Simulation summary

Task: estimate the PET-OMAD-S+D3(BJ) (machine-learned potential) result for a nanosheet of MgI2 [No. 156] (layer count 2).
Answer: cleavage energy 0.4 J/m²

Task: estimate the rev-vdW-DF2 result for a nanosheet of 1T-HfS2 (thickness 1 layer).
Answer: cleavage energy 0.3 J/m²

Task: estimate the r2SCAN+D3(BJ)-ATM result for a nanosheet of ZrS3 [No. 11] (layer count 2).
Answer: cleavage energy 0.3 J/m²

Task: estimate the rVV10 result for a nanosheet of NpO2F2 [No. 166] (thickness 1 layer).
Answer: cleavage energy 0.2 J/m²